According to r2SCAN+rVV10, the ordered Sn$_{0.5}$Si$_{0.5}$Se$_{2}$ (100) surface [I$\bar{4}$] has a surface energy of 0.51 J/m². According to hybrid DFT (HSE06), Ba1 S5 Si2 [Fd$\bar{3}$m] has a computed least direct gap of 3.77 eV and a computed band gap with spin-orbit coupling of 3.71 eV. According to DFT (r2SCAN), Cu1 Ni1 Sn1 Zn1 [F$\bar{4}$3m] has an energy of formation of -0.02 eV per atom. According to r2SCAN+U, Al1 Fe1 La2 O6 [R$\bar{3}$] has an energy of formation of -3.26 eV per atom. At the r2SCAN, with faces that a learned potential relaxed and DFT didn't level, HgB18As4P16 [P-42m] shows a formation energy of a 5 nm particle, from slabs that a learned potential relaxed and DFT didn't of -0.214 eV per atom. According to r2SCAN+rVV10, LiIrAl2 [Fm-3m] has a density of 7.82 g/cm³, an energy above competing phases of -34 meV/atom, a cohesive energy of 4.93 eV/atom and a states at Fermi level of 0.37 per eV per atom. At the band alignment in G0W0 (on r2SCAN's bands) level, the (010) surface of PbSn3O8 [Cmmm] shows an ionisation energy by G0W0 of 9.19 eV and an electron affinity by G0W0 of 6.95 eV. At the DFT (r2SCAN) level, B1 Ni14 Pd2 [I4/mmm] shows a volume of 11.0 Å³ per atom. At the hybrid DFT (HSE06) level, O7 Pb2 Ta2 [C2/c] shows a computed least direct gap of 3.30 eV. At the r2SCAN+rVV10 level, K1 Ru4 Se2 Ta5 [P4/mmm] shows an energy of formation of -0.49 eV per atom. At the r2SCAN+rVV10 level, Al8 Ba2 La5 Na1 Zn16 [P4/mmm] shows a density of 5.40 g/cm³, an energy above competing phases of 7 meV/atom, a cohesive energy of 3.02 eV/atom and a states at Fermi level of 0.36 per eV per atom. At the hybrid DFT (HSE06) level, Hf3 O24 Ra1 V8 [P$\bar{1}$] shows a volume of 14.4 Å³ per atom. According to r2SCAN+rVV10, Ba1 In1 Pt1 [Pnma] has a net moment of 0.00 μB per atom. At the r2SCAN+rVV10 level, Hf3Ti3Ru8Sn2 [Pm-3m] shows an energy of formation of -0.74 eV per atom. According to hybrid DFT (HSE06), Bi3 Fe1 O12 Sr2 [P$\bar{3}$1m] has a computed band gap of 2.79 eV. At the DFT (r2SCAN) level, the neutral Te vacancy ($\mathrm{V_{Te}}$) in Li4 Mg2 Si1 Te2 [P$\bar{3}$m1] shows a change of the net moment by a vacancy of 0.00 μB. At the hybrid DFT (HSE06) level, ordered Sn$_{0.125}$Ge$_{0.5}$Si$_{0.375}$ [P$\bar{4}$3m] shows a computed band gap of 0.78 eV. According to DFT (r2SCAN), Bi2 O6 Sr1 [P$\bar{3}$1m] has a density of 6.92 g/cm³, an energy above competing phases of 21 meV/atom and a cohesive energy of 4.09 eV/atom. At the r2SCAN+rVV10 level, MnMo17S36 [Amm2] shows a bulk modulus of 56 GPa. According to DFT (PBEsol), Al2 Ca3 Hf7 Te5 Y2 [I4/mmm] has a shear modulus of 37 GPa and a Young's modulus of 94 GPa. According to r2SCAN, with faces that a learned potential relaxed and DFT didn't, O11 V2 W2 [Pbam] has a formation energy of a 5 nm particle, from slabs that a learned potential relaxed and DFT didn't of -2.228 eV per atom. At the DFT (r2SCAN) level, La3BeAlO7 [P63] shows a computed band gap of 5.00 eV. At the DFT (r2SCAN) level, C1 La1 N4 Sc3 Ta1 [C2/m] shows an energy of formation of -1.62 eV per atom. According to DFT (r2SCAN), Bi1 O2 [F$\bar{4}$3m] has an energy of formation of -0.99 eV per atom. According to DFT (r2SCAN), Cs1 Nb4 S4 Ta18 [P4/mmm] has a density of 12.24 g/cm³, an energy above competing phases of 54 meV/atom, a cohesive energy of 7.07 eV/atom and a states at Fermi level of 0.88 per eV per atom. According to r2SCAN+rVV10, Ba1 Sb2 Te4 [Cmcm] has a density of 5.96 g/cm³, an energy above competing phases of 67 meV/atom and a cohesive energy of 3.16 eV/atom. At the hybrid DFT (HSE06) level, Ca1 Li1 Mo1 O6 Y1 [Pc] shows a computed least direct gap of 4.05 eV and a computed band gap with spin-orbit coupling of 3.96 eV. At the DFT (r2SCAN) level, the (102) surface of Sc3CoGa2 [P4/mmm] shows a surface energy of 1.65 J/m². According to DFT (r2SCAN), Cd1 Mg5 S6 [C2/m] has a net moment of 0.00 μB per atom. According to DFT (r2SCAN), Co3 Si2 Ta2 [R3m] has a net moment of 0.43 μB per atom. At the DFT (r2SCAN) level, Cu4 In4 P1 Te7 [F$\bar{4}$3m] shows a density of 5.86 g/cm³, an energy above competing phases of 40 meV/atom, a cohesive energy of 3.09 eV/atom and a states at Fermi level of 0.35 per eV per atom. According to DFT (r2SCAN), the (10-1) surface of NbAs2 [C2/m] has a work function of 5.11 eV.